Calculated properties

According to DFT-r2SCAN, Ti6Ni2N (#12) has a 46 component of the elastic stiffness tensor in Voigt notation of 8.0 GPa.
At the DFT-r2SCAN level, Ca2ZrRh4As3 (#115) shows a magnitude of the Zr quadrupole coupling constant of 15.5 MHz and a position of the highest-frequency peak in the zirconium NQR spectrum of 4.64 MHz.
At the r²SCAN+rVV10 level, Na3Bi2USe6 (#12) shows a n(Se 4p) per atom summed over filled states of 4.8 and a Se 4p-band center vs. VBM (occupied states) of -3.45 eV.
According to DFT-r2SCAN, SrGa (#2) has a hyperbolic spectral bandwidth Δ(ħω) of 0.00 eV and an average interband ε₂ between 800 and 2500 nm of 22.
According to r²SCAN+rVV10, C10H10CoN4O4 (#14) has a hole mass along the b-axis of 12 m_0.
According to r²SCAN+rVV10, Rb2BiInTe4 (#121) has a first-neighbor distance r(In–Te) of 2.84 Å, a first-neighbor distance r(Bi–Te) of 3.04 Å and a first-neighbor distance r(Rb–Te) of 3.69 Å.
At the DFT-r2SCAN level, Zr5Pb3O (#193) shows a bulk elastic modulus of 119 GPa.
According to DFT-r2SCAN, ScPt2Ga2 (#11) has an unscreened free-electron (Drude) plasma energy of 3.43 eV, a minimum unscreened plasma energy over polarizations of 2.30 eV, a position of the lowest plasmon resonance of 14.03 eV, an αs (opaque sample) of 48 %, a visible light transmittance of a 10 nm film of 25 % and a hyperbolic spectral bandwidth Δ(ħω) of 0.00 eV.
At the r²SCAN+U level, Na5MnZr2F15 (#63) shows a 11 component of the elastic stiffness tensor in Voigt notation of 92.6 GPa, a 12 component of the elastic stiffness tensor in Voigt notation of 29.8 GPa, a 13 component of the elastic stiffness tensor in Voigt notation of 26.4 GPa, a 22 component of the elastic stiffness tensor in Voigt notation of 97.5 GPa, a 23 component of the elastic stiffness tensor in Voigt notation of 40.5 GPa and a 33 component of the elastic stiffness tensor in Voigt notation of 81.7 GPa.
At the DFT-r2SCAN level, Fe2AuO (Ima2) shows a bulk resistivity times mean free path along the axis where the product is largest of 42.9 ×10⁻¹⁶ Ω m² and a spin polarization P of the electric current of 17 %.
At the DFT-HSE06 level, Sr2ZnCoO2S2 (P3m1) shows a calculated band gap of 3.51 eV.
At the DFT-r2SCAN level, La3Y2Pd2 (#12) shows a 11 component of the elastic stiffness tensor in Voigt notation of 52.8 GPa, a 12 component of the elastic stiffness tensor in Voigt notation of 33.0 GPa, a 13 component of the elastic stiffness tensor in Voigt notation of 25.9 GPa, a 22 component of the elastic stiffness tensor in Voigt notation of 83.5 GPa, a 23 component of the elastic stiffness tensor in Voigt notation of 34.6 GPa and a 33 component of the elastic stiffness tensor in Voigt notation of 60.2 GPa.
According to DFT-r2SCAN, Y6UO12 (R-3) has a calculated lowest direct bandgap of 2.20 eV and a calculated energy gap including spin-orbit interaction of 2.02 eV.
At the r²SCAN+rVV10 level, C7H6CuMo2N4O7 (#2) shows a first-neighbor distance r(Cu–O) of 1.89 Å.
At the r²SCAN+rVV10 level, C18H10Cd2N4O12 (#12) shows a bandgap pressure coefficient αP of -70.1 meV/GPa, a calculated volume deformation potential of the band gap aV of 2.05 eV, a calculated rate of change of the minimum vertical gap with the natural logarithm of volume of 1.91 eV and an incompressibility K of 29.2 GPa.
According to r²SCAN+rVV10, Ba8Sb4H2O (I4/mmm) has an avg. Bader vol. (Ba) of 29.4 Å³, an avg. Bader vol. (Sb) of 58.0 Å³, an avg. Bader vol. (O) of 17.0 Å³ and an avg. Bader vol. (H) of 11.2 Å³.
According to r²SCAN+rVV10, CsSbO3 (#148) has a magnitude of the Sb quadrupole coupling constant of 17.4 MHz, a position of the highest-frequency peak in the antimony NQR spectrum of 5.21 MHz, a main component Vzz of the EFG tensor at O of 9.09 ×10²¹ V/m², a η of the EFG at O of 0.75, a magnitude of the O quadrupole coupling constant of 5.63 MHz and a position of the highest-frequency peak in the oxygen NQR spectrum of 1.55 MHz.
According to r²SCAN+rVV10, K2HfS3 (#63) has a calculated lowest direct bandgap of 2.11 eV and a calculated energy gap including spin-orbit interaction of 2.11 eV.
According to DFT-r2SCAN, HfTaAl6 (#123) has a N(EF) of 0.20 per eV per atom.
According to DFT-r2SCAN, RhAgZn6 (#25) has a shear modulus μ of 44.5 GPa, an E of 119 GPa, a Poisson's ratio ν of 0.34, a density ρ of 8.88 g/cm3, an incompressibility K of 123 GPa and a universal anisotropic index of 0.60.
According to DFT-r2SCAN, NaLaOsO6 (#149) has an average volume per atom of 14.3 Å^3/atom.
According to DFT-r2SCAN, Sc6GaAl (P4/mmm) has a net magnetization of 0.25 T and a P(EF) of 63 %.
According to DFT-r2SCAN, Y3Rh2PdSn3 (#189) has an Im ε_inter at ħω = 0.5 eV of 25, an Im ε_inter at ħω = 0.75 eV of 9.4, an Im ε_inter at ħω = 1 eV of 19, an Im ε_inter at ħω = 1.25 eV of 29, an Im ε_inter at ħω = 1.5 eV of 25 and an Im ε_inter at ħω = 2 eV of 19.
According to r²SCAN+U, MgFeTeO6 (#149) has a mean Fe spin magnetic moment including the spin polarization it induces of 4 μB.